Simulation summary

## monoclinic Rb3Cu4Se4 [C2/m, #12]
GGA-PBE results
theoretical density: 4.74 g/cm³
atomisation energy per atom: 3.07 eV per atom
total density of states (TDOS) at EF: 0.32 per eV per atom

## Y2MoN3 [Immm]
r²SCAN results
net magnetization: 0.00 μ_B/atom